According to r2SCAN, monoclinic wolframite NbScO4 has a high-frequency dielectric constant ε_∞ of 4.98, a lowest optical phonon frequency of 140 1/cm, a top of the phonon spectrum at Γ with the LO–TO correction applied of 851 1/cm, a highest principal index of refraction of 2.29 and a largest principal Born effective charge of Sc of 5.15 e.
At the r2SCAN+rVV10 level, Bi2Se3 [C2/m] shows a lowest optical phonon frequency at Γ of 39 1/cm.
At the r2SCAN level, Zr3Al [Pm-3m] shows an intraband plasma energy at the r2SCAN level of 3.75 eV, an electrical resistivity of a square nanowire 8 nm wide at room temperature (r2SCAN) of 54.6 uOhm cm, a Ziman resistivity ρ_e-ph at T = 77 K (r²SCAN) of 5.72 uOhm cm, a temperature coefficient of the phonon-limited resistivity at room temperature in r2SCAN of 0.36 % per K, a Drude relaxation time at room temperature (r2SCAN) of 9.5 fs and a resistivity anisotropy ρ_max/ρ_min (r2SCAN) of 1.
At the the Bethe-Salpeter equation (on r2SCAN's bands) level, PbPdC2O6 [P-1] shows an E_b^BSE (lowest singlet exciton) of 2.067 eV, a splitting between the lowest singlet and the lowest bright exciton of 1248 meV, a total oscillator strength density of the lowest-lying bright exciton of 0.55 per nm³ and a ΔE_ST of 725.4 meV.
At the HSE06 level, ThNF [P4/nmm] shows a low-frequency dielectric constant of 19.7.
At the r2SCAN+rVV10 level, delafossite RhAgO2 shows a heat of formation of -0.74 eV per atom.
At the r2SCAN with spin-orbit coupling level, IrBaGe3 [I4mm] shows a r2SCAN average energy separation of spin-split bands at the Fermi level of 163 meV.
At the a calculation of effective masses (r2SCAN on HSE06's structure, without spin-orbit coupling) level, PdCd6O8 [Fm-3m] shows a ⟨m_h*⟩ of 1.15 m0, an electron DOS mass of 0.23 m0, an electron effective mass in the lightest direction of 0.23 m0, a heaviest principal electron mass of 0.23 m0, an energy separation to the next conduction band at the CBM of 2.10 eV and a hole density-of-states effective mass of 2.34 m0.